Calculated properties

As₃GaIn₄P₂ (C2, monoclinic), (100) surface, 18.7-Å-thick slab | r2SCAN meta-GGA | electron affinity (EA): 3.63 eV
AuNiTe₄ (P2/m, monoclinic) | HSE06 hybrid DFT | N(E) within ~0.4 eV of EF: 0.421 states/eV per atom
TiCo2Al2 (I4/mmm), Hf substituting for Ti, 1 in 5 | r2SCAN meta-GGA | N(E) within ~0.4 eV of EF: 0.796 states/eV per atom | spin polarisation near the Fermi level: -39.13 % | total spin moment ms of the cell: 16.14 μB | highest spin magnetic moment among all atomic sites: 1.633 μB
Ni₇Zn₃ (C2/m, monoclinic), (010) surface, 5.4-Å-thick slab | r2SCAN meta-GGA | calculated bandgap: 0.00 eV
PtSc₆Sn₂ (P31m, trigonal), neutral missing Sc atom (v_Sc) (14-fold site), 27-atom supercell, elemental reference states | MACE-MPA-0 (machine-learned potential) | energy of formation: 1.81 eV
O₄PbZr (I4₁md, tetragonal), (100) surface, 10.4-Å-thick slab | HSE06 hybrid DFT | average nearest-neighbor distance ⟨dNN⟩: 2.044 Å | slab thickness between the outermost nuclei: 9.608 Å | separation of the closest pair of atoms: 1.944 Å
GaVO₄ (gallium vanadate) (C2/m, monoclinic) | PET-MAD-S 1.6+D3(BJ) (machine-learned potential) | bulk modulus: 157 GPa
MoNb₂W (F4̄3m, cubic), (110) surface, 9.0-Å-thick slab | DFT (PBEsol) (remark: doubtful) | N(E) within ~0.2 eV of EF: 0.894 states/eV per atom
TaPd3 (P21/m) | PET-MAD-S 1.6 (machine-learned potential) | lowest Γ-point phonon frequency excluding acoustic modes (imaginary reported as negative): 67.49 cm^-1
Ba2Ta2O7 (C2/m), (110) surface, 12.4 Å film | DFT (PBEsol) | surface energy per unit area: 0.45 J/m²
GaRu₂Sc₃ (P4/mmm, tetragonal) | r²SCAN+SOC | N(E) within ~0.4 eV of EF: 0.454 states/eV per atom
IrRhNi2 (P4mm), Cu substituting for Ni (next to 4 Ir and 8 Ni), 1 in 16 | DFT (PBEsol) (remark: doubtful) | total spin moment ms of the cell: 2.68 μB
Sn5HgSe6 (C2/m) | DFT (PBEsol) | atomic volume: 25.7 A^3/atom
CGePb₂ (R3m, rhombohedral) | r2SCAN meta-GGA | formation energy: 0.96 eV atom⁻¹
In₃NP₂ (Cm, monoclinic), neutral missing N atom (v_N) (site 1 of 2), 36-atom supercell, elemental reference states | SevenNet-0 (machine-learned potential) | energy of formation: -0.05 eV
F₆Mn₂Sr (P3̄1m, trigonal) | PET-OMat-S (machine-learned potential) | elastic stiffness coefficient c44: 33.56 GPa | polycrystalline Poisson's ratio ν (Hill average): 0.327 | vL (polycrystal): 5.019 km/s | isotropic aggregate VS: 2.542 km/s | Debye temperature from elastic constants: 337.5 K
Pb₂SSe₅Sn₄ (P1, triclinic), I dopant on a Se site (I_Se) (site 3 of 5), 1/10 substitution | DFT-LDA | ΔE_sub: 0.40 eV
AsCaCu (P6̄m2, hexagonal), (112̄0) surface, 8.1-Å-thick slab | mBEEF | electron affinity (EA): 3.49 eV
GaScY (Pnma, orthorhombic), (100) surface, 7.6-Å-thick slab | r2SCAN meta-GGA | average nearest-neighbor distance ⟨dNN⟩: 2.810 Å | slab thickness between the outermost nuclei: 6.401 Å | separation of the closest pair of atoms: 2.653 Å
Li₂TiF₆ (lithium hexafluorotitanate) (P3̄1m, trigonal), neutral missing Li atom (v_Li), supercell size: 27 atoms | DFT-LDA | total spin moment ms of the cell: 0.999 μB | highest spin magnetic moment among all atomic sites: 0.116 μB
ZnHg3Te4 (Pmn21) | PET-MAD-S 1.6 (machine-learned potential) | Hill-averaged shear modulus GH: 15.66 GPa | modulus of elasticity (Hill average): 41.69 GPa | highest Γ-point phonon frequency of the simulation cell: 173.3 cm^-1 | polycrystalline Poisson's ratio ν (Hill average): 0.332 | vL (polycrystal): 2.922 km/s | isotropic aggregate VS: 1.467 km/s
TaNb5Ga2N2 (Amm2) | HSE06 hybrid DFT | calculated bandgap: 0.00 eV
B2 AlIr, Cr dopant on an Al site (Cr_Al), 1/16 substitution | r2SCAN meta-GGA | ΔE_sub: 1.61 eV
CaClSTl (R3m, rhombohedral), 2D form, 2-layer-thick film | HSE06 hybrid DFT | calculated Eg (direct): 1.791 eV | hole conductivity effective mass (directional harmonic mean): 5.428 m_0
AuSnBi (F-43m), (110) surface, 4.8 Å film | DFT (PBEsol) | N(E) within ~0.2 eV of EF: 0.487 states/eV per atom
WRu3Ge4 (R3), neutral Ge-on-W antisite, 32-atom cell | HSE06 hybrid DFT | N(E) within ~0.4 eV of EF: 0.359 states/eV per atom
HfNbO₆Pb₂ (I4mm, tetragonal), neutral missing O atom (v_O) (site 2 of 3), 30-atom supercell, elemental reference states | DFT-LDA (remark: doubtful: it includes the strain energy of another functional's geometry) | energy of formation: 5.66 eV
AcBr₂I (Cmcm, orthorhombic) | DFT (PBEsol) | lowest Γ-point phonon frequency excluding acoustic modes (imaginary reported as negative): 40.99 cm^-1
Ba₄Ca₂Sr₃ (C2/m, monoclinic), (010) surface, 10.0-Å-thick slab | optB88-vdW | N(E) within ~0.2 eV of EF: 1.440 states/eV per atom
Au2InSn (Pmmn), (100) surface, 6.4 Å film | HSE06 hybrid DFT (remark: doubtful) | N(E) within ~0.2 eV of EF: 0.399 states/eV per atom
MgAgGaSe3 (Cm) | DFT (PBEsol) | Hill-averaged shear modulus GH: 15.03 GPa | modulus of elasticity (Hill average): 41.27 GPa | polycrystalline Poisson's ratio ν (Hill average): 0.373
AsGaInSb (P2/m, monoclinic) | DFT (PBEsol) | atomic volume: 28.8 A^3/atom